Simulation summary

We ran r2SCAN, of the electrons alone, at long wavelengths on TiPb$_{3}$O$_{5}$ (Pmmn) and found that its refraction index is 2.383 and its linear birefringence is 0.083.

When HfTlSe$_{2}$ (P-3m1) is calculated with r2SCAN+rVV10, the bulk modulus B$_{0}$ is 44 GPa.

When CuHg2InSe4 (I-42m) (carriers: holes) is calculated with HSE06 with spin-orbit coupling where it matters, at 300 K, the hole density-of-states effective mass (HSE06) is 0.51 m_e.

We ran r2SCAN+rVV10 on the BiLa$_{3}$O$_{7}$ (011) surface (Cmcm) and found that its E$_{vac}$ − E$_{VBM}$ is 5.75 eV.